unsupported 5-cation-layer slab model of the (111) surface of cubic fluorite CeO2 (Fm-3m), 2 O adsorbed as peroxide per 51 Å² cell on each surface by r2SCAN+rVV10 (remark: the same calculation in HSE06 missed its lab check; the k-mesh can miss a band edge) => IE from the bulk valence band edge (two-face mean) 7.46 eV
free-standing (-111) slab of monoclinic (P21/c) ZrO2 with 6 cation layers, with 2 H2O taken up on each face, doped with 1 Ge for Zr per 44 Å² cell, dopants in the outermost cation layer by r2SCAN+rVV10 (remark: not checked against measurements; sensitive to the arrangement of H; the k-mesh can miss a band edge) => IP (surface near the dopants) 6.19 eV, ionisation potential of the surface furthest from the dopants 6.62 eV, E_vac − E_CBM at the surface near the dopants 1.94 eV, far-side electron affinity 2.36 eV, computed band gap E_g (counting any surface states) 4.3 eV
free-standing (001) slab of monoclinic (P21/c) HfO2 with 6 cation layers, 2×1 in-plane supercell, bare slab, 1 Mg replacing Hf plus 1 O vacancy in a 53 Å² cell, dopants in the film's middle layers by r2SCAN+rVV10 (remark: not checked against measurements; the k-mesh can miss a band edge) => E_vac − E_VBM at the surface with the higher E_vac 7.41 eV, ionization energy of the surface with the lower vacuum level 6.79 eV, electron affinity (E_vac − E_C), higher-E_vac face 3.91 eV, depth of the conduction band minimum below the lower of the two surface vacuum levels 3.29 eV, computed band gap E_g (counting any surface states) 3.5 eV
free-standing (111) slab of monoclinic (P21/c) Hf0.5Zr0.5O2 with 6 cation layers, Hf and Zr in alternate planes, bare, doped with 1 Ge for Hf per 49 Å² cell, dopants in the outermost cation layer by r2SCAN+rVV10 (remark: not checked against measurements; includes a lasting rearrangement of the host; the k-mesh can miss a band edge) => IP (surface near the dopants) 7.42 eV, ionisation potential of the surface furthest from the dopants 7.04 eV, E_vac − E_CBM at the surface near the dopants 3.31 eV, far-side electron affinity 2.94 eV, computed band gap E_g (counting any surface states) 4.1 eV
unsupported (100) nanosheet comprising 6 cationic layers of orthorhombic Pca21-ZrO2, polar axis: c, supercell: 1×2 (51 Å²), surfaces: bare, defects per supercell: 1 Ca_Zr + 1 V_O, dopant position: outermost cation layer by r2SCAN+rVV10 (remark: not checked against measurements; the doped film is only metastable; the k-mesh can miss a band edge) => IP (surface near the dopants) 6.90 eV, ionisation potential of the surface furthest from the dopants 7.59 eV, E_vac − E_CBM at the surface near the dopants 2.89 eV, far-side electron affinity 3.58 eV, computed band gap E_g (counting any surface states) 4.0 eV
vacuum-separated ZrO2 (101) slab containing 6 cation planes and constructed from the tetragonal structure (space group P42/nmc), indexed on a 3.6 × 3.6 × 5.2 Å cell, bare, doped with 1 La for Zr and 1 F for O per 45 Å² cell, dopants in the middle layers by one-shot HSE06 on r2SCAN+rVV10 orbitals and geometries (remark: not checked against measurements; the k-mesh can miss a band edge) => E_vac − E_VBM at the surface with the higher E_vac 7.91 eV, ionization energy of the surface with the lower vacuum level 7.69 eV, electron affinity (E_vac − E_C), higher-E_vac face 2.54 eV, depth of the conduction band minimum below the lower of the two surface vacuum levels 2.32 eV, computed band gap E_g (counting any surface states) 5.4 eV
6-cation-layer rutile (P42/mnm) GeO2(101) slab in vacuum, p(2×1), both faces with 1 O replaced by 2 F apiece, per 46 Å² cell by r2SCAN+rVV10 (remark: the same calculation in HSE06 missed its lab check; the k-mesh can miss a band edge) => IE from the bulk valence band edge (two-face mean) 9.28 eV
free-standing (110) slab of monoclinic (P21/c) HfO2 with 8 cation layers, double-sided HCl adsorption, 3 per side per 38 Å² cell by one-shot HSE06 on r2SCAN+rVV10 orbitals and geometries (remark: this method missed its lab check; sensitive to the arrangement of H; the k-mesh can miss a band edge) => IE from the bulk valence band edge (two-face mean) 9.55 eV